Calculated properties

compound  theory  remark  ΦBn [eV]  ΦBp [eV]
Mo/InGaP2(001) metal-semiconductor junction  r²SCAN with HSE06 band edges  this method failed a lab check: a barrier's change between two contacts on one III–V crystal; this method failed a lab check: a barrier's change between two nitrides or other such compounds on Si or Ge  0.989  0.744
Mo/Ge(001) metal-semiconductor junction  r²SCAN with HSE06 band edges  -  0.558  0.0944
hexagonal NbN(10-12)/Ba3In2O6(001) stack, coincidence cell 2  r²SCAN+rVV10 with HSE06 band edges  this method failed a lab check: a barrier's change between two metals on one substrate  -0.582  2.70
Pm-3m SmRh(111) on R-3m YOF(0001)  r²SCAN+rVV10 with HSE06 band edges  this method failed a lab check: a barrier's change between two metals on one substrate; 4f levels left out  2.01  4.65